Crystal; Case; Method; Remark; Result
a free-standing (001) film of 6 cation layers cut from polar orthorhombic (Pca21) HfO2; polar axis c, bare, faces named by its polarization as cut; r2SCAN+rVV10; "not checked against measurements; the film left that phase as it relaxed, and what it became depends on the search"; "mean bond length in cation layer 1 (counted from the polarization's positive face) 2.053 Å; mean bond length in cation layer 2 (counted from the polarization's positive face) 2.113 Å; mean bond length in cation layer 3 (counted from the polarization's positive face) 2.119 Å; mean bond length in cation layer 4 (counted from the polarization's positive face) 2.119 Å; mean bond length in cation layer 5 (counted from the polarization's positive face) 2.113 Å; mean bond length in cation layer 6 (counted from the polarization's positive face) 2.053 Å"
free-standing (-111) slab of monoclinic (P21/c) ZrO2 with 3 cation layers; after adsorption of 4 H2O per 44 Å² on each of the two surfaces; r2SCAN+rVV10; "not checked against measurements; some molecules are loosely bound and turn easily; sensitive to the arrangement of H"; "mean bond length in cation layer 1 (counted from the face with the higher vacuum level) 2.151 Å; mean bond length in cation layer 2 (counted from the face with the higher vacuum level) 2.143 Å; mean bond length in cation layer 3 (counted from the face with the higher vacuum level) 2.152 Å"
unsupported (010) thin film of brookite-phase TiO2 with 2 cation layers; 9.2 x 5.4 x 5.1 Å reference cell for hkl, uncovered surfaces; r2SCAN+rVV10; "not checked against measurements; the film left that phase as it relaxed, and what it became depends on the search"; mean bond length in cation layer 1 (counted from the surface, mean of both faces) 1.886 Å
freestanding Hf0.5Zr0.5O2 membrane with (010) faces and 6 cation layers, derived from the polar oIII polymorph (Pca2_1); polar axis along c, alternating Hf and Zr planes, 1 HF adsorbed per 27 Å² surface cell on each side; r2SCAN+rVV10; not checked against measurements; "mean bond length in cation layer 1 (counted from the surface, mean of both faces) 2.087 Å; mean bond length in cation layer 2 (counted from the surface, mean of both faces) 2.140 Å; mean bond length in cation layer 3 (counted from the surface, mean of both faces) 2.143 Å"
a free-standing (100) film of 12 cation layers cut from rock salt (Fm-3m) AlN; bare; r2SCAN+rVV10; not checked against measurements; "mean bond length in cation layer 1 (counted from the surface, mean of both faces) 2.011 Å; mean bond length in cation layer 2 (counted from the surface, mean of both faces) 2.022 Å; mean bond length in cation layer 3 (counted from the surface, mean of both faces) 2.014 Å; mean bond length in cation layer 4 (counted from the surface, mean of both faces) 2.015 Å; mean bond length in cation layer 5 (counted from the surface, mean of both faces) 2.015 Å; mean bond length in cation layer 6 (counted from the surface, mean of both faces) 2.015 Å"
free-standing (11-20) film of 8 cation layers cut from hexagonal (P-3m1) La2O3; 3.9 x 3.9 x 6.1 Å reference cell for hkl, uncovered surfaces; r2SCAN+rVV10; not checked against measurements; "mean bond length in cation layer 1 (counted from the surface, mean of both faces) 2.330 Å; mean bond length in cation layer 2 (counted from the surface, mean of both faces) 2.465 Å; mean bond length in cation layer 3 (counted from the surface, mean of both faces) 2.455 Å; mean bond length in cation layer 4 (counted from the surface, mean of both faces) 2.444 Å"